Simulation summary

formula, symmetry, case, functional, (0001) out-of-plane strain [%]
lithium persulfide, P6_3/mmc, +1.5% (0001) biaxial strain, HSE, -0.132
Na5H4F, R-3m, +1% biaxial strain in the (0001) plane, HSE, -0.373
Al2 Cd2 Se3 Te2, P-3m1, +3% (0001) biaxial strain, HSE06+D3, -1.834
indium scandium nitride (InSc3N4), R3m, +2.4% (0001) biaxial strain, r²SCAN, -1.898
Cd4 Hg2 S3 Se3, P3m1, +1.6% (0001) biaxial strain, HSE, -1.313
PdPtGe, P63mc, +1.2% biaxial strain in the (0001) plane, r²SCAN, -1.844
La6IrO12, R-3, +1% biaxial strain in the (0001) plane, r²SCAN, -0.827
niobium molybdenum rhenium selenide (Nb2MoReSe8), P3m1, -1% (0001) biaxial strain, r2SCAN+rVV10, 0.323